First-principles data

* monoclinic SrCd3O4 (P2/c, No. 13): harmonic phonons in HSE06 (as a correction to r²SCAN's) root-mean-square displacement of Sr along one axis at 298 K by HSE06 0.076 Å, mean frequency of Sr's vibrations by HSE06 156 cm⁻¹
* SrLa2O4 (Fd-3m): harmonic phonons in HSE06 (as a correction to r²SCAN's) root-mean-square displacement of Sr along one axis at 298 K by HSE06 0.088 Å, mean frequency of Sr's vibrations by HSE06 129 cm⁻¹